[r2SCAN meta-GGA] orthorhombic CrGeO4 (space group #65): maximum magnetic moment on an individual atom = 1.82 μ_B, magnetization = 0.41 T, abs((N_↑ − N_↓)/(N_↑ + N_↓)) at E_F = 100 %, min(E_non-FM) − E_FM = 19 meV per magnetic atom
[r2SCAN meta-GGA] monoclinic ZnAg2GeTeS3 (space group #8): net spin moment = 0.0 μB/atom